{"formula": "orthorhombic MgB2C2", "sg": "No. 64", "xc": "DFT (r2SCAN)", "E_f [eV/atom]": -0.23}
{"formula": "Sn2VO4F", "sg": "P21/c", "xc": "r2SCAN+rVV10", "volumetric mass density [g/cm^3]": 5.80, "decomposition energy (negative if stable) [meV/atom]": 43}
{"formula": "MgNi2Bi", "sg": "P3", "xc": "r2SCAN+rVV10", "E_f [eV/atom]": -0.12}
{"formula": "tetragonal Cu4BaO5", "sg": "No. 139", "xc": "DFT (r2SCAN)", "theoretical band gap [eV]": 0.00}
{"formula": "monoclinic ZrLuO3F", "sg": "No. 4", "xc": "DFT (r2SCAN)", "ion-clamped dielectric constant (r²SCAN)": 4.03}
{"formula": "trigonal AlBe2CN", "sg": "No. 156", "xc": "hybrid DFT (HSE06)", "theoretical band gap [eV]": 2.96}
{"formula": "rhombohedral rhodium monoxide (RhO)", "sg": "No. 166", "xc": "DFT (r2SCAN)", "remark": "the magnetic order is undecided", "maximum local magnetic moment [μB]": 0.34, "saturation magnetisation μ_0M_s [T]": 0.13, "magnitude of the spin polarization at the Fermi level [%]": 49, "E(lowest non-FM order) − E(FM) [meV per magnetic atom]": 3.7}
{"formula": "MnFeCo", "sg": "Cmcm", "case": "(110) surface", "xc": "DFT (r2SCAN)", "surface formation energy [J m-2]": 2.34}